First-principles data

crystal  space group  case  method  WF [eV]
Ba2SrAg  Pnma  (010) slab, 16.6 Å thick film  r2SCAN+rVV10  2.37